Within r2SCAN+D3(BJ), Ba2BiSb3O8 (space group Cm) is found to have a mixing energy relative to BaBi2O4 and BaSb2O4 in the C2/m structure of -0.114 meV per atom.
BaBiSbO4 (space group C2/m) was studied in HSE06+D3(BJ) (remark: doubtful: it includes the strain energy of another functional's geometry), where its mixing energy relative to BaBi2O4 and BaSb2O4 in the C2/m structure equals -3.945 meV per atom.